Computed values

compound & symmetry & method & strongest infrared line [cm-1] & strongest infrared line's intensity [km/mol] & total infrared intensity [km/mol] & highest polar longitudinal frequency [cm-1] \\
\hline
BeZnTe$_{2}$ & I-42d & r2SCAN+rVV10 and r2SCAN & 446 & 491 & 1040 & 465 \\
γ-P$_{3}$N$_{5}$ & Imm2 & r2SCAN & 767 & 4051 & 11637 & 1297 \\
CoI$_{2}$O$_{6}$ & P2$_{1}$ & r2SCAN and HSE06 & 706 & 1384 & 5249 & 806 \\
C$_{10}$H$_{6}$CuN$_{4}$NiS$_{4}$ & P4$_{2}$/mmc & r2SCAN+U+rVV10 and HSE06 & 1194 & 1995 & 4701 & 3382 \\
SnY$_{2}$CaO$_{6}$ & R3 & r2SCAN & 424 & 1642 & 7900 & 642 \\
Ca$_{3}$BO$_{3}$P & P6$_{3}$/mmc & r2SCAN & 1306 & 2918 & 6314 & 1353 \\
wadeite-type K$_{2}$Si$_{4}$O$_{9}$ & - & r2SCAN & 986 & 2792 & 11097 & 1167 \\
SnMn$_{2}$MgO$_{6}$ & R3 & r2SCAN+U and HSE06 & 484 & 3470 & 7679 & 651 \\
hexagonal Li$_{2}$O$_{2}$ & P6$_{3}$/mmc & r2SCAN & 525 & 466 & 1300 & 705 \\
HgBeTe2 & P-4m2 & r2SCAN+rVV10 and r2SCAN & 383 & 746 & 1151 & 452 \\
MnO7Y3 & C2221 & r2SCAN+U and HSE06 & 425 & 1637 & 10280 & 706 \\
K2PtCl6-type Rb$_{2}$TeCl$_{6}$ & - & r2SCAN+rVV10 and r2SCAN & 251 & 1416 & 1583 & 302 \\
RuCa$_{3}$LiO$_{6}$ & R-3c & r2SCAN and HSE06 & 237 & 1913 & 10394 & 736 \\
AlZnON & Pmc2$_{1}$ & r2SCAN & 541 & 848 & 2998 & 880 \\
Bi$_{2}$AgF$_{8}$ & C2/m & r2SCAN and HSE06 & 104 & 1024 & 4148 & 449 \\
Cu$_{2}$AsPO$_{7}$ & Cm & r2SCAN and HSE06 & 1137 & 1260 & 7989 & 1212 \\
Zn$_{2}$P$_{2}$S$_{6}$ & R-3 & r2SCAN+rVV10 and r2SCAN & 563 & 2030 & 3464 & 598 \\
HgZnSeS & R3m & r2SCAN+rVV10 and r2SCAN & 192 & 551 & 1137 & 329 \\
VTi$_{2}$Sr$_{3}$O$_{9}$ & C2/m & r2SCAN+U and HSE06 & 64 & 7886 & 29909 & 836 \\
CuAu-ordered InCuTe$_{2}$ & - & r2SCAN+rVV10 and r2SCAN & 162 & 279 & 402 & 192 \\
Tl2Hg2PdCl8 & C2/m & r2SCAN+rVV10 and r2SCAN & 327 & 324 & 1166 & 347 \\
SnK$_{8}$Sb$_{4}$ & Fd-3m & r2SCAN+rVV10 and r2SCAN & 122 & 1008 & 1175 & 167 \\
zinc-blende BeSe & F-43m & r2SCAN & 496 & 957 & 957 & 574 \\
InGeWO$_{6}$ & P4$_{2}$nm & r2SCAN+U and HSE06 & 397 & 2957 & 9932 & 810 \\